Calculated properties

When a neutral vacancy on the Sc sublattice (V_Sc) in ScAgZrSe4 (#74) (relative to the pure elements, supercell of 28 atoms) is calculated with PBEsol, the formation energy is 6.4 eV.